{"compound": "La2 Mg2 N1 Sb2(100)", "space_group": "I4/mmm", "system": "9.1 Å film", "method": "DFT (r2SCAN)", "remark": "doubtful: the gap is so narrow that the bands may be crossed or inverted", "calculated smallest direct gap [eV]": 0.231}
{"compound": "La1 N2 Zr1", "space_group": "R-3m", "system": "P atom occupying a N lattice site (P_N), 1 in 14", "method": "r2SCAN+rVV10", "substitution energy [eV]": 2.13}